Task: estimate the HSE06 ΔSCF on r²SCAN+rVV10 geometries result for an N atom (in C4H12NSi; bonded to 2 C and Si; accepting an H bond from O) of the adsorbed product of the step O-H* + SiH2(NEt2)2 → O-SiH2(NEt2)* + HNEt2 on amorphous SiO2 with 4.1 OH per nm² (coverage 0.69 per nm²) (remark: its lab check passed, but had no case like this; one small patch, and a learned potential made the glass; the surface is metastable, as it has a lower form; the product may have lower forms).
Answer: core-level N 1s binding energy (from the vacuum level of the adsorbate-free surface, calibrated to one measured line) 404.42 eV

Task: estimate the HSE06 ΔSCF on r²SCAN+rVV10 geometries result for an N atom (in C4H15HfN4; bonded to 2 H and N; accepting an H bond from N) of the adsorbed product of the step N-Hf(NMe2)3* + N2H4 → N-Hf(NMe2)2(NHNH2)* + HNMe2 (earlier: Hf(NMe2)4 binds at N-H and loses NMe2 as HNMe2) on β-Si3N4 (0001) facet functionalized with NH2 at 6.0/nm² and NH at 6.0/nm² (coverage 0.67 per nm²) (remark: its lab check passed, but had no case like this; the product may have lower forms).
Answer: core-level N 1s binding energy (from the vacuum level of the adsorbate-free surface, calibrated to one measured line) 403.81 eV and core-level N 1s binding-energy shift (relative to the substrate's own line) 3.38 eV